compound & system & method & remark & transition-state energy relative to that on the clean surface, both referenced to the gas phase [eV] \\
\hline
CH$_3$OH(ads) → CH$_3$(ads) + OH(ads) on Mo(321) at an acac precoverage of 1.8 nm⁻² & 1.67 nm² cell, acac: acetylacetonate & r2SCAN+rVV10//rev-vdW-DF2 & the same calculation in rev-vdW-DF2 missed its lab check on clean surfaces' barriers; the layer has a lower arrangement that the search missed; the program warned about an electronic state; the clean surface's cell may differ in width & 0.01 \\
Si$_2$H$_6$(ad) → 2 SiH$_3$(ad) on Si-terminated NbSi$_2$(10-12), precovered with 9.1 Cl per nm² & in-plane cell area 1.53 nm² & rev-vdW-DF2 & this method missed its lab check on clean surfaces' barriers; the layer has a lower arrangement that the search missed; the surface itself rearranges; counts from the reactant's rearranged layer; the top may be too high, as its layer is in a higher form than the reactant's; the search may have missed a lower arrangement of the layer; may include a further rebuilding of the surface; getting through the layer probably has a higher barrier; only an estimate, as no saddle converged; it binds differently on the clean surface; the clean surface's value is doubtful & 1.82 \\
reaction Rh(acac)(cod)* → Rh(cod)* + acac* on Rh(111) precovered with 5.7 CO per nm² & 1.57 nm² cell, acac: acetylacetonate, cod: 1,5-cyclooctadiene & rev-vdW-DF2 & this method missed its lab check on clean surfaces' barriers; DFT didn't follow the whole path; the clean surface's value is doubtful & -0.10 \\
dissociation of adsorbed NH$_3$ into adsorbed NH$_2$ and H on Ir(111) with 1.9 preadsorbed Cp ligands per nm² & in-plane cell area 1.61 nm² & RPBE//rev-vdW-DF2 & the layer has a lower arrangement that the search missed; the clean surface's cell may differ in width & 0.26 \\
reaction Ru(cymene)(chd)* → Ru(cyclo[C(CH(CH3)2)CHCHC(CH2)CHCH])(chd)* + H* on Ru(0001) precovered with 7.5 O per nm² & 1.59 nm² cell, chd: 1,3-cyclohexadiene, cymene: p-cymene & r2SCAN+rVV10//rev-vdW-DF2 & the same calculation in rev-vdW-DF2 missed its lab check on clean surfaces' barriers; it binds differently on the clean surface & 1.03 \\
reaction H2* + O* → OH* + H* on Si-terminated Mo3Si(110) precovered with 14.8 Si per nm² & in-plane cell area 1.35 nm² & r2SCAN+rVV10//rev-vdW-DF2 & the same calculation in rev-vdW-DF2 missed its lab check on clean surfaces' barriers; the layer has a lower arrangement that the search missed; the barrier may be too high, as the path starts above the reactants' lowest state; the surface itself rearranges; a lower path, on which other bonds change too, may exist; it binds differently on the clean surface & 0.76 \\